r²SCAN run on m-HfO2, La_Hf–Sn_Hf pair finished: E_rel (lowest found at r = 4.54 Å, q = -1, zero at the nearest pair) = 0.18 eV
r²SCAN run on monoclinic ZrO2 (P21/c), Al_Zr–Y_Zr pair finished: E_rel (lowest found at r = 4.56 Å, q = -2, zero at the nearest pair) = 0.21 eV
r²SCAN run on 3C-SiC (F-43m), Al_Si–P_Si pair finished: E_rel (lowest found at r = 4.36 Å, q = 0, zero at the nearest pair) = 0.16 eV
r²SCAN run on GaN, As_N–Si_Ga pair finished: E_rel (lowest found at r = 3.23 Å, q = +1, zero at the nearest pair) = 0.25 eV, E_rel (lowest found at r = 3.73 Å, q = +1, zero at the nearest pair) = 0.03 eV, E_rel (lowest found at r = 3.74 Å, q = +1, zero at the nearest pair) = -0.03 eV, E_rel (lowest found at r = 4.54 Å, q = +1, zero at the nearest pair) = -0.15 eV